intermetallic Ca5LaAg6 in Cmmm was studied in r2SCAN, where its spectral width of the hyperbolic regime equals 0.00 eV and its avg. Im ε_inter for λ from 800 to 2500 nm equals 19.
Within r2SCAN, intermetallic LaPd6Al4 in P-6m2 is found to have a spectral width of the hyperbolic regime of 0.00 eV and an avg. Im ε_inter for λ from 800 to 2500 nm of 38.